Calculated properties

Task: estimate the rev-vdW-DF2 result for GaAlCs2S4 (space group C2, no. 5).
Answer: hole mass (harmonic mean over directions) 2.066 m_e

Task: estimate the PET-OMat-S (machine-learned potential) result for AgCoY2 (space group P4/mmm, no. 123) (remark: without LO-TO splitting).
Answer: top optical phonon 174 cm-1

Task: estimate the PBE+D4 result for Al4Ba2AsP3 (space group P2_1, no. 4) (-0.5% uniaxial strain along [100]).
Answer: hole mass (harmonic mean over directions) 0.642 m_e, energy relative to the unstrained cell 0.117 meV/atom and uniaxial stress, positive in tension -0.311 GPa

Q: What does GGA-PBE give for Ru2ZrN3 (space group I4/mmm, no. 139)?
A: The density is 8.710 g/cm³, the mean distance to the nearest neighbour is 2.109 Å, the lattice constant a is 3.087 Å, the lattice constant c is 13.42 Å and the mean distance from the Ru site to its 6 nearest neighbours is 2.176 Å.

Q: What does GGA-PBEsol give for Nb2HfN3 (space group P-3m1, no. 164)?
A: The calculated band gap is 0.00 eV.

Task: estimate the GGA-PBE result for Al2PAs (space group R3m).
Answer: energy of formation -0.55 eV/atom

Task: estimate the HSE06@PBE result for Zn5MgO6 (space group Cm, no. 8) (-2.25% biaxial strain in the (001) plane).
Answer: calculated band gap 2.83 eV

Q: What does GGA-PBEsol give for MnPO2S2 (space group Pm, no. 6) (at 8 GPa)?
A: The volume is 11.5 Å³/atom.